Formula & Symmetry & System & Functional & Remark & Result & expt. \\
\hline
niobium digermanide (NbGe$_2$) & P3$_2$12, trigonal & $\mathrm{Au_{Ge}}$, site fraction 1/18 & vdW-DF-cx & - & DOS near E$_F$ (about ±0.4 eV) 0.352 states/eV per atom & - \\
beta-gallium nitride & - & $\mathrm{Cl_{N}}$, site fraction 1/16 & r²SCAN+D4 & - & theoretical largest gap near E$_F$ 1.656 eV; theoretical E$_{LUMO}$ − E$_{HOMO}$ 0.000 eV & undoped GaN (cubic, F-43m): band gap 3.3 eV \\
PdGeS3 & C2/m & Ga substituting for Ge, 1 in 6 & r²SCAN+rVV10 & - & lattice parameter a 14.02 Å; b-axis length 3.478 Å; length of lattice vector c 8.942 Å; avg. dopant–NN distance (4 neighbors) 2.271 Å; ΔV/V (per-atom volumes) -1.212 % & - \\
famatinite-type Cu$_3$AsSe$_4$ & - & $\mathrm{Ru_{Cu}}$ (site 2 of 2), site fraction 1/12 & N12 & - & DOS near E$_F$ (about ±0.4 eV) 0.398 states/eV per atom & - \\
Hf$_4$NiGe & I422, tetragonal & (100)-oriented surface, d$_{slab}$ = 12.9 Å & HSE & - & electron work function 3.0 eV & - \\
Mg$_2$YSnN & P4/mmm, tetragonal & $\mathrm{Mg_{Sn}}^{0}$, supercell size: 30 atoms & r²SCAN & - & DOS near E$_F$ (about ±0.4 eV) 0.162 states/eV per atom & - \\
Y5AgIn4 & P4/mmm & (101) surface, 10.5 Å film & r²SCAN & - & surface formation energy 1.3 J/m2 & - \\
SrBi2O4 & C2/m & P substituting for O (site 2 of 4), 1 in 16 & rVV10 & - & total magnetic moment per cell 1 μB; largest single-site spin moment (m$_{max}$) 0.510 μB & - \\
SrSbO$_2$Cl & P2$_1$/m, monoclinic & (110)-oriented surface, d$_{slab}$ = 10.5 Å & WC & - & ionisation energy 5.8 eV & - \\
Ga$_4$N$_3$P & R3m, rhombohedral & $\mathrm{Va_{P}}^{0}$, relative to the pure elements, supercell of 32 atoms & GGA-PBEsol & - & formation energy 0.5 eV & - \\
ScNi$_2$Al & Fm-3m, cubic & - & optB86b-vdW & - & DOS near E$_F$ (about ±0.2 eV) 0.584 states/eV per atom; Fermi velocity averaged over the Fermi surface 4.917 10⁵ m/s & - \\
ZnVO3 & Cmcm & (010) surface, 15.2 Å film & GGA-PBEsol & - & net spin moment 0.2 μB per atom & - \\
GeSi$_3$C$_3$Sn & Amm2, orthorhombic & $\mathrm{As_{C}}$ (4-fold site), site fraction 1/12 & r²SCAN & - & substitution energy 1.5 eV & - \\
Bi$_4$S$_3$Te$_3$ & Cm, monoclinic & $\mathrm{Te_{Bi}}^{0}$ (site 3 of 4), relative to the pure elements, supercell of 30 atoms & r²SCAN+rVV10 & doubtful: it includes the strain energy of another functional's geometry & formation energy 1.9 eV & - \\
Hf3Co7Ni2 & C2/m & - & r²SCAN & - & lattice parameter a 8.169 Å; b-axis length 4.717 Å; length of lattice vector c 8.575 Å & - \\
Mn8Co4SiGe3 & P-43m & - & r²SCAN & - & DOS near E$_F$ (about ±0.4 eV) 0.620 states/eV per atom; spin polarization near the Fermi level -39.51 %; largest single-site spin moment (m$_{max}$) 3.755 μB & - \\